With r²SCAN, we obtain for the P(O) defect in rhombohedral yttrium oxide fluoride a distance from the P atom to its nearest neighbour, O (charge +7) of 1.53 Å, a displacement of the P atom from the lattice site (charge +7) of 2.47 Å and a displacement of the P atom from the lattice site (charge +5) of 2.39 Å.
Calculations on the P(O) defect in cubic scandium sesquioxide with DD-RSH-CAM yield a distance from the P atom to its nearest neighbour, O (charge +7) of 1.51 Å and a displacement of the P atom from the lattice site (charge +7) of 2.19 Å.